Simulation summary

According to r2SCAN+rVV10 with HSE06 band edges, the Cu(111)/monolayer ZrSe2 contact (remark: this method failed a lab check: a barrier's change between two contacts, against spectra) has an n-type Schottky barrier height of 0.222 eV and a p-type Schottky barrier height of 0.82 eV. According to r2SCAN+rVV10 with HSE06 band edges, CdSe(11-20) (P63mc) with an Al(111) (Fm-3m) overlayer (remark: this method failed a lab check: a barrier's change between two metals on one substrate) has an n-type Schottky barrier height of -0.10 eV and a p-type Schottky barrier height of 1.56 eV. In the lab, Al on CdSe shows a Schottky barrier for electrons of 0.98 eV (evaporated film, capacitance measurements).